DFT results

DFT (r2SCAN) predicts that HfHo2S5 [Pnma, No. 62] has a mean atomic volume of 20.0 A^3/atom.

r2SCAN+rVV10 predicts that CaLa2YTe4 [P2/m] has a lightness (L*) of 43, a CIE 1976 a* coordinate of 18, a b* coordinate in CIELAB colour space of -8 and a C*_ab of 20.

DFT (r2SCAN) predicts that TiPdCuAu [I-4m2] has a lightness (L*) of 79, a CIE 1976 a* coordinate of 2, a b* coordinate in CIELAB colour space of -2 and a C*_ab of 2.

hybrid DFT (HSE06) predicts that C20H22O6 [C2, No. 5] has a computed band gap E_g of 5.14 eV.

DFT (r2SCAN) gives LiKSi2O5 [P21, No. 4] a bulk modulus of 46 GPa.

DFT (r2SCAN) predicts that BaGa2O4 [Cc] has a hole effective mass at 15° from the c axis of 4.0 m0, an effective mass of holes in the b direction of 9.6 m0 and a hole effective mass at 15° from the normal to the bc plane of 14 m0.

r2SCAN+U+rVV10 gives Cr3LiCl8 [R-3m, No. 166] a Cr 3d PDOS at E_F (states/eV/Cr atom) of 1.92 and a Cl 3p PDOS at E_F (states/eV/Cl atom) of 0.37.

DFT (r2SCAN) gives V4GeC2 [Cmcm, No. 63] a V 3d electron count per atom (filled states) of 3.9, an occupied V 3d band centre relative to E_F of -2.70 eV, a Ge 4s electron count per atom (filled states) of 1.4, an occupied Ge 4s band centre relative to E_F of -9.90 eV, a Ge 4p electron count per atom (filled states) of 3.1 and an occupied Ge 4p band centre relative to E_F of -3.94 eV.

DFT (r2SCAN) predicts that ilmenite-type ZnGeO3 [R-3] has a shear modulus of 62.6 GPa, a modulus of elasticity of 170 GPa, a Poisson's ratio σ of 0.36, a density ρ of 6.26 g/cm3, a bulk modulus of 191 GPa and an A^U of 3.3.

DFT (r2SCAN) gives the 57Fe Mössbauer spectrum of Ti3Fe2 [P4/mmm] an average isomer shift relative to α-Fe of -0.28 mm/s.

DFT (r2SCAN) gives NiCrB [C2/m, No. 12] a nearest-neighbour spacing d(B–B) of 1.77 angstrom, a Ni–B nearest-neighbor distance of 2.00 angstrom and a Cr–B nearest-neighbor distance of 2.23 angstrom.

DFT (r2SCAN) predicts that RuMn3S6 [R-3, No. 148] has a zz component of the Ru electric-field-gradient tensor in its principal axis system of -1.58 ×10²¹ V/m², an EFG asymmetry parameter η at the Ru site of 0.00, a Ru NQCC (absolute value) of 17.5 MHz, a highest Ru NQR frequency of 5.26 MHz, a zz component of the S electric-field-gradient tensor in its principal axis system of 3.83 ×10²¹ V/m² and an EFG asymmetry parameter η at the S site of 0.12.

DFT (r2SCAN) gives GaLa2Si2 [Immm, No. 71] an average interband ε₂ between 800 and 2500 nm of 27.

r2SCAN shifted to the HSE06 gap gives PtPr2O4 [Cmce, No. 64] a long-wavelength limit of the optical refractive index n_∞ of 2.37, a clamped-ion dielectric permittivity ε(∞) of 5.63, a n at 589 nm of 2.56, a Δn(λ → ∞) of 0.365, a birefringence at 589 nm of 0.564 and a photon energy at which the direct absorption coefficient reaches 1 μm⁻¹ of 2.79 eV.

DFT (r2SCAN) predicts that Li6NBr2Cl [I4/m] has a ⟨q_Bader⟩(Li) of 0.89 e, a ⟨q_Bader⟩(N) of -2.47 e, a ⟨q_Bader⟩(Br) of -0.96 e and a ⟨q_Bader⟩(Cl) of -0.95 e.

DFT (r2SCAN) gives Cu2Tl3O4 [C2/c, No. 15] a splitting between the top valence band and the next same-spin band of 0.05 eV.